Simulation summary

Q: What does PET-MAD-S 1.6 (machine-learned potential) give for monoclinic CsCdAlP2 (C2/m) (remark: without LO-TO splitting)?
A: The highest zone-center phonon is 417 cm⁻¹.

Task: estimate the DFT (PBEsol) result for a 2D slab of ZrSiTe (+2% uniaxial strain along a shortest lattice vector) (remark: without LO-TO splitting).
Answer: highest zone-center phonon 336 cm⁻¹

Q: What does rVV10 give for orthorhombic C3H3BrO2 (Cmc21) (at 1 GPa)?
A: The electron effective mass is 2.79 electron masses.

Q: What does HSE06+D3 give for monoclinic C2H12N12O4 (C2/c) (at 1 GPa)?
A: The theoretical band gap is 3.4 eV.

Q: What does PET-OMat-S (machine-learned potential) give for tetragonal Sc2OsNi (P4/mmm)?
A: The lowest optical phonon at the zone centre (negative if imaginary) is 140.3 cm⁻¹.

Q: What does DFT (r2SCAN) give for Ti3VB4 (Cm) (+1.5% uniaxial strain along [100])?
A: The volume is 10 Å³ per atom.

Q: What does MS1 give for RePt3 (P63/mmc)?
A: The volume is 15 Å³ per atom.

Task: estimate the PBEsol+DMFT result for tetragonal TiMnIrNi (P42/mmc).
Answer: largest lasting moment of a d shell in the paramagnet 3.232 μB and largest instantaneous moment of a d shell 3.465 μB

Q: What does hybrid DFT (HSE06) give for tetragonal Au3BiTe4 (I4/mmm) (remark: doubtful: it includes the strain energy of another functional's geometry)?
A: The formation energy is 0.0 eV per atom.

Q: What does DFT (r2SCAN) give for orthorhombic Ag2InBr5 (Cmcm)?
A: The hole mass (harmonic mean over directions) is 0.761 m_e.

Task: estimate the rVV10 result for hexagonal FeCo4Pd (P6/mmm).
Answer: volume 12 Å³ per atom

Task: estimate the PBEsol+DMFT result for 1T-VTe2 (+3% biaxial strain in the (0001) plane).
Answer: largest lasting moment of a d shell in the paramagnet 1.158 μB, largest instantaneous moment of a d shell 2.185 μB and mass enhancement of the quasiparticles 2.158

Task: estimate the DFT (LDA) result for monoclinic ordered Ga0.375Al0.625P0.125As0.875 (Pm) (+1.6% uniaxial strain along [001]).
Answer: theoretical smallest direct gap 0.910 eV

Task: estimate the DFT (PBEsol) result for Co2Ir4GaAl (P4/mmm).
Answer: bulk modulus 262 GPa

Task: estimate the DFT (r2SCAN) result for tetragonal TaS2 (P42/mnm).
Answer: density 6.734 g/cm³, mean distance to the nearest neighbour 2.418 Å, lattice constant a 6.000 Å, lattice constant c 3.358 Å and mean distance from the S site to its 3 nearest neighbours 2.446 Å
In experiments on TaS2 (hexagonal, P63/mmc), the density is 6.86 g/cm³.

Task: estimate the r²SCAN+rVV10 result for hexagonal RhCo3 (P-6m2) (-1% uniaxial strain along [0001]).
Answer: density of states within about 0.2 eV of the Fermi level 0.770 states/eV per atom, mean Fermi velocity 3.877 10⁵ m/s, spin polarisation near the Fermi level -59.61 % and largest spin moment on one atom 1.913 μB

Q: What does rSCAN give for tetragonal BaRu2SbP (I4mm)?
A: The density of states within about 0.2 eV of the Fermi level is 0.399 states/eV per atom.

Q: What does DFT (PBEsol) give for tetragonal Rh3Ni3Ru2Al8 (P4/mmm) (P4/mmm order with 50% unlike pairs)?
A: The density of states within about 0.4 eV of the Fermi level is 0.348 states/eV per atom.

Q: What does hybrid DFT (HSE06) give for tetragonal LaTaO4 (I41/a) (at 5 GPa)?
A: The theoretical smallest direct gap is 6.483 eV.

Q: What does DFT (r2SCAN) give for cubic Li9NO3 (Pm-3m)?
A: The onset of strong absorption (10 per μm) is 4.568 eV, the reflectance at 589 nm is 8.488 %, the refractive index at 589 nm is 1.822, the extinction coefficient at 589 nm is 0.000, the refractive index at 193 nm is 2.009 and the extinction coefficient at 193 nm is 0.391.

Task: estimate the PET-OMAD-S (machine-learned potential) result for monoclinic TaW5 (C2/m) (remark: without LO-TO splitting).
Answer: highest zone-center phonon 208 cm⁻¹

Q: What does DFT (r2SCAN) give for tetragonal SrMoFeP2 (I-4m2)?
A: The bulk modulus is 88 GPa.

Task: estimate the DFT (LDA) result for orthorhombic Ta3Ag (Cmmm) (at 8 GPa).
Answer: density of states within about 0.2 eV of the Fermi level 0.696 states/eV per atom and mean Fermi velocity 4.516 10⁵ m/s

Q: What does hybrid DFT (HSE06) give for rhombohedral AuNbN2 (R-3m)?
A: The theoretical smallest direct gap is 0.747 eV.

Task: estimate the DFT (PBEsol) result for tetragonal Sc3IrZn2 (I4/mmm) (I4/mmm order with 56% unlike pairs).
Answer: formation energy -0.6 eV per atom

Task: estimate the PET-OMat-S (machine-learned potential) result for hexagonal Laves phase Mn2Co3Ge (-0.5% biaxial strain in the (11-20) plane).
Answer: volume 12 Å³ per atom

Q: What does EAM (force field) give for monoclinic Fe3Au8 (C2/m)?
A: The shear modulus (Hill average) is 44.49 GPa, the Young's modulus (Hill average) is 123.3 GPa, the Poisson's ratio (Hill average) is 0.386, the longitudinal speed of sound in a polycrystal is 3.735 km/s, the transverse speed of sound in a polycrystal is 1.612 km/s and the elastic Debye temperature is 218.1 K.

Task: estimate the DFT (PBEsol) result for tetragonal SnHgSeTe (I-4m2).
Answer: formation energy -0.2 eV per atom

Q: What does MACE-MPA-0 (machine-learned potential) give for monoclinic Ba2In2O5 (C2/m)?
A: The bulk modulus is 68 GPa.

Q: What does DFT (LDA) give for trigonal ScTi3Bi2P2 (P3m1) (remark: without LO-TO splitting)?
A: The highest zone-center phonon is 428 cm⁻¹.

Q: What does DFT (PBEsol) give for rhombohedral Au2CuSn4 (R-3m)?
A: The lowest optical phonon at the zone centre (negative if imaginary) is 37.77 cm⁻¹.

Task: estimate the DFT (PBEsol) result for trigonal SrHfTeO6 (P312) (on the lattice of SrPtTeO6).
Answer: theoretical band gap 3.1 eV